With r2SCAN+rVV10, we obtain for wurtzite AlN with Li on 8.33% of the cation sites and Hf on 16.7% of the cation sites (stress-free, one quasi-random Al36Hf8Li4N48 cell, lowest unconstrained path found for polarization reversal in 48 formula units) a transition-state cell volume normalised by the number of cation sites of 22.50 Å³, a c/a ratio in the transition-state geometry of 1.548 and a theoretical band gap (at the transition state) of 1.57 eV.
Calculations on layered hexagonal (held flat) AlN with Be on 12.5% of the cation sites and Ti on 12.5% of the cation sites (stress-free, one quasi-random Al36Be6Ti6N48 cell) with r2SCAN+rVV10 yield a crystal volume per cation-sublattice site of 19.39 Å³ and a c/a ratio of 1.281.
Calculations on Be/Si co-doped zinc-blende AlN (25% Be and 25% Si, as fractions of cation sites) (stress-free, one quasi-random Al24Be12Si12N48 cell) with r2SCAN+rVV10 yield a crystal volume per cation-sublattice site of 18.83 Å³.
Calculations on Hf₀.₇₅Zr₀.₂₅O₂ in the orthorhombic Pbcn structure with 6.25% Ti substitution on the cation sublattice (stress-free, one quasi-random Hf23Zr7Ti2O64 cell) with r2SCAN+rVV10 yield a crystal volume per cation-sublattice site of 36.13 Å³.
Calculations on the noncentrosymmetric orthorhombic Pca2₁ polymorph of Hf₀.₅Zr₀.₅O₂ ((011) film at -2% biaxial strain, one quasi-random Hf16Zr16O64 cell, uniform polarization reversal with the polar and spacer layers swapping roles) with r2SCAN+rVV10 yield a transition-state cell volume normalised by the number of cation sites of 32.96 Å³ and a theoretical band gap (at the transition state) of 4.77 eV.
With r2SCAN+rVV10, we obtain for polar orthorhombic (Pca21) Hf0.5Zr0.5O2 with Mg on 6.25% of the cation sites and W on 6.25% of the cation sites (stress-free, one quasi-random Hf14Zr14Mg2W2O64 cell, uniform polarization reversal with oxygen crossing the cation planes, through Pbcm) a transition-state cell volume normalised by the number of cation sites of 32.44 Å³ and a theoretical band gap (at the transition state) of 2.78 eV.
With r2SCAN+rVV10, we obtain for beryllium-doped ZnO, hexagonal BN-like polymorph with planarity enforced, 25% cation-site doping (clamped to the wurtzite phase's (0001) plane at -3% biaxial strain, one quasi-random Zn36Be12O48 cell) a crystal volume per cation-sublattice site of 21.95 Å³, a c/a ratio of 1.885 and a mean biaxial stress (tension positive) of -6.8 GPa.
Calculations on Ga/Lu co-doped zinc-blende AlN (4.17% Ga and 4.17% Lu, as fractions of cation sites) (stress-free, one quasi-random Al44Ga2Lu2N48 cell) with r2SCAN+rVV10 yield a crystal volume per cation-sublattice site of 21.31 Å³.
Calculations on non-polar orthorhombic (Pbcn) HfO2 with Sc on 6.25% of the cation sites and P on 6.25% of the cation sites (stress-free, one quasi-random Hf28Sc2P2O64 cell) with r2SCAN+rVV10 yield a crystal volume per cation-sublattice site of 34.99 Å³.
With r2SCAN+rVV10, we obtain for layered hexagonal (held flat) AlN with Mg on 8.33% of the cation sites and Si on 8.33% of the cation sites (clamped to the wurtzite phase's (0001) plane at +1% biaxial strain, one quasi-random Al40Mg4Si4N48 cell) a crystal volume per cation-sublattice site of 18.57 Å³, a c/a ratio of 1.385 and a mean biaxial stress (tension positive) of -26.4 GPa.
With r2SCAN+rVV10, we obtain for vacancy-compensated Ga-doped Pca2₁ ZrO₂, Ga on 6.25% of cation sites and vacancies on 1.56% of O sites ((001) film at 0% biaxial strain, one quasi-random Zr30Ga2O63 cell, lowest unconstrained path found for polarization reversal in 32 formula units) a transition-state cell volume normalised by the number of cation sites of 33.81 Å³ and a theoretical band gap (at the transition state) of 4.00 eV.
Calculations on non-polar orthorhombic (Pbcn) HfO2 with uncompensated vacancies on 1.56% of the O sites (clamped to the polar phase's (001) plane at 0% biaxial strain, in its own lowest orientation, Hf32O63 cell) with r2SCAN+rVV10 yield a crystal volume per cation-sublattice site of 36.73 Å³ and a mean biaxial stress (tension positive) of 4.8 GPa.
With r2SCAN+rVV10, we obtain for vacancy-compensated Mg-doped Pca2₁ ZrO₂, Mg on 6.25% of cation sites and vacancies on 3.12% of O sites ((001) film at 0% biaxial strain, one quasi-random Zr30Mg2O62 cell, uniform polarization reversal with oxygen crossing the cation planes, through Pbcm) (remark: the polar phase is strongly distorted; includes an atom's hop to another site) a transition-state cell volume normalised by the number of cation sites of 33.30 Å³ and a theoretical band gap (at the transition state) of 3.82 eV.
Calculations on O-deficient antipolar orthorhombic (Pbca) Hf₀.₅Zr₀.₅O₂ with 1.56% of the O sites vacant, uncompensated (clamped to the polar phase's (111) plane at -2% biaxial strain, in its own lowest orientation, one quasi-random Hf16Zr16O63 cell) with r2SCAN+rVV10 yield a crystal volume per cation-sublattice site of 32.50 Å³ and a mean biaxial stress (tension positive) of -8.0 GPa.
Calculations on (Ca, Sn) co-doped layered hexagonal GaN with 4.17% Ca and 4.17% Sn on the cation sites, layers held flat (stress-free, one quasi-random Ga44Ca2Sn2N48 cell) with r2SCAN+rVV10 yield a crystal volume per cation-sublattice site of 22.80 Å³ and a c/a ratio of 1.404.
With r2SCAN+rVV10, we obtain for Be and Ge co-doped wurtzite GaN (4.17% and 4.17% of cation sites, respectively) (stress-free, one quasi-random Ga44Be2Ge2N48 cell, uniform polarization reversal through the layered hexagonal structure) a transition-state cell volume normalised by the number of cation sites of 21.99 Å³, a c/a ratio in the transition-state geometry of 1.446 and a theoretical band gap (at the transition state) of 1.88 eV.
Calculations on antipolar orthorhombic (Pbca) ZrO2 with Se on 3.12% of the anion sites (stress-free, Zr32O62Se2 cell) with r2SCAN+rVV10 yield a crystal volume per cation-sublattice site of 34.45 Å³.
Calculations on (Ca, Zr) co-doped layered hexagonal GaN with 16.7% Ca and 16.7% Zr on the cation sites, layers held flat (clamped to the wurtzite phase's (0001) plane at 0% biaxial strain, one quasi-random Ga32Ca8Zr8N48 cell) with r2SCAN+rVV10 yield a crystal volume per cation-sublattice site of 24.51 Å³, a c/a ratio of 1.498 and a mean biaxial stress (tension positive) of -13.3 GPa.
With r2SCAN+rVV10, we obtain for Ca-substituted wurtzite ZnS (33.3% cation-site substitution) (stress-free, one quasi-random Zn32Ca16S48 cell, lowest unconstrained path found for polarization reversal in 48 formula units) a transition-state cell volume normalised by the number of cation sites of 44.38 Å³, a c/a ratio in the transition-state geometry of 1.589 and a theoretical band gap (at the transition state) of 2.63 eV.
With r2SCAN+rVV10, we obtain for layered hexagonal (held flat) AlN with Zn on 16.7% of the cation sites and Hf on 16.7% of the cation sites (clamped to the wurtzite phase's (0001) plane at -2% biaxial strain, one quasi-random Al32Zn8Hf8N48 cell) a crystal volume per cation-sublattice site of 20.48 Å³, a c/a ratio of 1.514 and a mean biaxial stress (tension positive) of -36.2 GPa.
Calculations on Mg and W co-doped wurtzite GaN (12.5% and 4.17% of cation sites, respectively) (stress-free, one quasi-random Ga40Mg6W2N48 cell, lowest unconstrained path found for polarization reversal in 48 formula units) with r2SCAN+rVV10 yield a transition-state cell volume normalised by the number of cation sites of 23.72 Å³, a c/a ratio in the transition-state geometry of 1.629 and a theoretical band gap (at the transition state) of 1.62 eV.
With r2SCAN+rVV10, we obtain for polar orthorhombic (Pca21) Hf0.25Zr0.75O2 with Gd on 6.25% of the cation sites and compensating vacancies on 1.56% of the O sites (stress-free, one quasi-random Zr23Hf7Gd2O63 cell, lowest unconstrained path found for polarization reversal in 32 formula units) (remark: 4f levels left out) a transition-state cell volume normalised by the number of cation sites of 34.18 Å³ and a theoretical band gap (at the transition state) of 4.11 eV.
With r2SCAN+rVV10, we obtain for B1-phase GaN with Li occupying 4.17% and Ti occupying 8.33% of cation sites (stress-free, one quasi-random Ga42Ti4Li2N48 cell) a crystal volume per cation-sublattice site of 18.75 Å³.
Calculations on polar orthorhombic Hf₀.₅Zr₀.₅O₂ (space group Pca2_1) with 3.12% of the cations replaced by La and 3.12% by P (stress-free, one quasi-random Hf15Zr15LaPO64 cell, uniform polarization reversal with the polar and spacer layers swapping roles) with r2SCAN+rVV10 yield a transition-state cell volume normalised by the number of cation sites of 34.10 Å³ and a theoretical band gap (at the transition state) of 4.42 eV.